Crystal  Case  Method  Remark  Electronic dielectric constant in the basal plane  Extraordinary component of the high-frequency dielectric tensor, E ∥ c
wurtzite ZnO with Cd on 25% of the cation sites  (0001) film at +3% biaxial strain, one quasi-random Zn36Cd12O48 cell  DFT (PBEsol)  the same calculation in r2SCAN+rVV10 missed its lab check; the gap is narrow, which makes responses unsure  6.70  6.30
wurtzite AlN with B on 12.5% of the cation sites and Gd on 12.5% of the cation sites  stress-free, one quasi-random Al36B6Gd6N48 cell  r²SCAN+rVV10  this method missed its lab check  4.83  4.91
wurtzite GaN doped with Sc (50% of all cation sites), with the dopants restricted to alternating c-planes  Ga₂₄Sc₂₄N₄₈ supercell, zero stress  r²SCAN+rVV10  this method missed its lab check  6.14  5.92
wurtzite-type GaN with zinc substituted on 16.7% and silicon on 16.7% of the cation sites  fully relaxed Ga₃₂Zn₈Si₈N₄₈ supercell, one special quasi-random structure  r²SCAN+rVV10  this method missed its lab check  5.30  5.48
AlN (wurtzite), La content 16.7% of cation sites  film orientation (0001), -3% biaxial strain, Al₄₀La₈N₄₈ simulation cell, one quasi-random structure  DFT (PBEsol)  the same calculation in r2SCAN+rVV10 missed its lab check  5.66  5.88
wurtzite AlN with C and O substituting for 4.17% and 4.17% of the anions, respectively  Al₄₈C₂N₄₄O₂ supercell, zero stress  DFT-LDA  the same calculation in r2SCAN+rVV10 missed its lab check  4.51  4.75
wurtzite AlN doped with Ca on 12.5% of cation sites and charge-compensated by vacancies on 4.17% of the N sites  fully relaxed Al₄₂Ca₆N₄₆ supercell, one special quasi-random structure  HSE06 hybrid DFT  the same calculation in r2SCAN+rVV10 missed its lab check  4.41  4.59
wurtzite-type AlN with magnesium substituted on 16.7% and vanadium on 8.33% of the cation sites  fully relaxed Al₃₆Mg₈V₄N₄₈ supercell, one special quasi-random structure  DFT-LDA  the same calculation in r2SCAN+rVV10 missed its lab check  5.30  5.64
wurtzite-type GaN with strontium substituted on 25% and hafnium on 25% of the cation sites  fully relaxed Ga₂₄Sr₁₂Hf₁₂N₄₈ supercell, one special quasi-random structure  r²SCAN+rVV10  this method missed its lab check  6.00  6.06
wurtzite ZnO with Li on 4.17% of the cation sites and Y on 4.17% of the cation sites  stress-free, one quasi-random Zn44Li2Y2O48 cell  DFT (PBEsol)  the same calculation in r2SCAN+rVV10 missed its lab check  4.90  4.97
AlN (wurtzite), Sc content 45.8% of cation sites  fully relaxed Al₂₆Sc₂₂N₄₈ supercell, one special quasi-random structure  r²SCAN+rVV10  this method missed its lab check  5.25  5.54
Al₀.₇₅Sc₀.₂₅N (wurtzite), La content 8.33% of cation sites  film orientation (0001), -1% biaxial strain, Al₃₂Sc₁₂La₄N₄₈ simulation cell, one quasi-random structure  r²SCAN+rVV10  this method missed its lab check  5.28  5.41